Computed values

GGA-PBEsol run on ferroelectric orthorhombic ZrO2, +1% equibiaxial strain in (001), other strain components zero finished: lowest zone-center optical phonon frequency (negative if imaginary) = 119.8 cm-1